[r2SCAN] Pd3S2 (10-14) surface [R32]: ΔE_O* (r2SCAN) = 1.79 eV, OOH adsorption energy (r2SCAN) = 4.28 eV, r2SCAN adsorption energy of O relative to that of OOH = -2.49 eV
[r2SCAN] YZrGe (001) surface [P4/nmm], slab: large: ΔE_O* (r2SCAN) = -1.289 eV
[r2SCAN] Hf2Pt3Zn [P4mm], (110) surface: ΔE_O* (r2SCAN) = -0.52 eV, ΔE_C* (r2SCAN) = 2.91 eV, E_ads(C) − E_ads(O) (r2SCAN) = 3.429 eV
[r2SCAN] ZnMoN2 (10-10) surface [P63mc]: ΔE_O* (r2SCAN) = -1.85 eV, ΔE_N* (r2SCAN) = -1.36 eV, E_ads(N) − E_ads(O) (r2SCAN) = 0.484 eV
[r2SCAN] TaPd7 [C2/m], slab: large: ΔE_O* (r2SCAN) = -0.93 eV, CO adsorption energy (r2SCAN) = -1.92 eV, r2SCAN adsorption energy of O relative to that of CO = 0.985 eV
[r2SCAN] Mn5GeB2 (001) surface [I4/mcm]: ΔE_O* (r2SCAN) = -1.079 eV
[r2SCAN] PmAgBi2 [P4/nmm] (remark: −0.82 eV on another face): ΔE_O* (r2SCAN) = -0.369 eV
[r2SCAN] Ti3MnCo4 (11-20) surface [R-3m]: ΔE_O* (r2SCAN) = -2.60 eV